LDA on r2SCAN+rVV10 geometries run on a free-standing (011) film of 8 cation layers cut from polar orthorhombic (Pca21) ZrO2, polar axis c, with 4 H2O taken up on each face and 1 × (H⁺ taken off on the positive face and H⁺ added on the negative face) per 38 Å² cell (remark: not checked against measurements; rough, as the bare film leaves this phase) finished: H₂O adsorption energy per cell relative to the bare film (negative = favorable) = -11.320 eV
r2SCAN on r2SCAN+rVV10 geometries run on t-HfO₂ (110) slab in vacuum (P42/nmc, 4 cation layers), 2 O removed from each face of the 26 Å² slab cell with 2 F added for each one, indexed using cell edges of 3.6, 3.6 and 5.2 Å (remark: not checked against measurements; the film left that phase as it relaxed, and what it became depends on the search; the bare film was held to its symmetry) finished: formation energy of the F-substituted slab from the clean slab and HF with loss of H₂O, per O replaced by 2 F (negative if favourable) = -3.266 eV